compound; system; functional; remark; result
aminated monoclinic HfO2(001), with 3.8 bridging NH2 and 3.8 bridging OH per nm²; band of the antisymmetric deformation of CH3 bonded to Si (6 modes per cell) at the reacting site after the step N-H* + SiMe3(NMe2) → N-SiMe3* + HNMe2, 1.1 nm² cell; r2SCAN+rVV10; "not checked against measurements; the product may have lower forms"; infrared intensity (per cell, field normal to the surface) 6.0 km/mol
H-capped (001) face of silicon with 2×1 periodicity; "band of the wag of GeH2 bonded to two Si (mixed with the twist of GeH2 bonded to two Si; one mode per cell) at the reacting site before the step H* + H* → H2(g) (with both atoms from the first of two neighbouring top atoms that aren't dimerised (SiH-H and GeH-H); each site atom also has an outer H), cell covering 2.4 square nanometres"; r2SCAN+rVV10; not checked against measurements; infrared intensity (per cell, field normal to the surface) 0.0 km/mol
a-SiO2 (4.1 OH/nm²); "band of the antisymmetric N-C stretch of CH3 bonded to N (mixed with the rock of CH3 bonded to N; one mode per cell) at the reacting site before the step O-H* + (O)2Hf(C5H5)(NMe2)* → (O)3Hf(C5H5)* + HNMe2 (earlier: HfCp(NMe2)3 binds at O-H and loses NMe2 as HNMe2, then the grafted group loses NMe2 as HNMe2 to another O-H), cell covering 1.5 square nanometres"; PBEsol; "not checked against measurements; one small patch, and a learned potential made the glass; rough, from few k-points"; infrared intensity (per cell, summed over both in-plane directions) 52 km/mol
β-Si3N4(0001) with 6.0 NH2 and 6.0 NH per nm²; "band of the Si-C stretch of CH3 bonded to Si (the lower in wavenumber of 2 such; one mode per cell) at the reacting site after the step N-H* + SiMe2(NMe2)2 → N-SiMe(NMe2)2* + CH4, 1.5 nm² cell"; PBEsol; "not checked against measurements; the product may have lower forms"; infrared intensity (per cell, field normal to the surface) 4.0 km/mol